## hafnium nitride (P63/mmc, #194)
r2SCAN results
minimum ħω_p over polarizations: 2.10 eV
intermediate principal plasma energy normalized to the largest: 0.64
solar absorptance of a flat surface: 41 %
visible light transmittance of a film 10 nm thick: 23 %
−Re(ε)/Im(ε) at a wavelength of 532 nm: 0.54
reflectance (532 nm): 65 %

## layered hexagonal MgMoN2
Boltzmann equation in r²SCAN+rVV10 results
coherence fraction κC/(κP + κC) at 300 K from r2SCAN BTE calculations: 0.22 %
lattice thermal conductivity anisotropy ratio κ_max/κ_min at 300 K (BTE, r2SCAN): 2.20
minimum principal component of κph(300 K) from the BTE at the r²SCAN level: 32.18 W/m·K
mean relative phonon linewidth at 300 K (BTE, r2SCAN): 0.39 %
Tr(κL)/3 at 300 K from DFT (r2SCAN) and the Boltzmann transport equation: 57.99 W/m·K
orientationally averaged lattice contribution to the thermal conductivity for a crystallite size of 20 nm at 300 K (vdW-corrected r2SCAN): 13.92 W/m·K

## Sn4GeTe4Se (R3m, #160)
HSE06 results
theoretical minimum direct band gap: 0.59 eV

## Cs2Cu2Sb2Se5 (P-1)
HSE06 results
theoretical bandgap energy: 1.63 eV

## PrCoSb2 (P4/nmm, #129), gap: HSE06
Meep, on r²SCAN results
mask-induced best-focus difference between two pitches: 8.9 nm
contrast for dense lines and spaces on the mask: 93.3 %

## Sc3Bi2Se (Fddd)
r²SCAN with the coupling to phonons results
r2SCAN Sommerfeld coefficient: 7.54 mJ/(mol K²)

## Hf4ON (P21/c, #14)
r²SCAN with the coupling to phonons results
r2SCAN Sommerfeld coefficient: 8.54 mJ/(mol K²)

## RbY(SeO3)2 (Pnma)
r2SCAN results
shear modulus: 17 GPa
Young's modulus: 42 GPa